Calculated properties

| crystal | space group | system | method | remark | average volume per atom [Å^3/atom] |
|---|---|---|---|---|---|
| alpha-Ta₃Ge | - | +3% biaxial strain parallel to (001) | PBEsol | - | 18 |
| AlBN₂ | P6̄m2 | - | r2SCAN+rVV10 | - | 12 |
| W₃CrB₄ | Imm2 | -0.75% [100] uniaxial strain | MACE-MPA-0 (machine-learned potential) | - | 10 |
| Ag2HgPbS2Te2 | C2 | +1% uniaxial strain along [010] | PBEsol | - | 29 |
| Pb₃HgTe₄ | C2/c | P1 ordering, 42% unlike pairs | PBEsol | - | 32 |
| K₂PdF₃Br | Amm2 | - | PBEsol | - | 20 |
| Al₃SbAs₂ | P3̄m1 | P3m1 ordering, 17% unlike pairs | SevenNet-0 (machine-learned potential) | - | 20 |
| TaCo₆Ge₅ | Cmmm | - | PET-OMat-S (machine-learned potential) | - | 13 |
| NbCo₄Al₃ | I4/mmm | - | PBEsol | - | 12 |
| SiSSe | P2₁/c | -1% [001] uniaxial strain | HSE06+D3 | - | 26 |
| C₆H₅BrN₂ | P1̄ | external pressure of 4 GPa | r2SCAN+D3(BJ) | doubtful: the cell isn't fully relaxed | 10 |
| Ba₂TlPCl₂ | P6̄m2 | - | r2SCAN | - | 35 |
| Ti2CrIr2CuGa2 | P-4m2 | +1.5% uniaxial strain along [100] | SevenNet-l3i5 (machine-learned potential) | - | 14 |
| half-Heusler TiPtGe | F-43m | - | LDA | - | 17 |
| PbSn₄Se₅ | C2/m | -1.2% biaxial strain parallel to (001) | PBEsol | - | 26 |
| PdAuIn | I4mm | -2.25% [001] uniaxial strain | PET-OMAD-S (machine-learned potential) | - | 17 |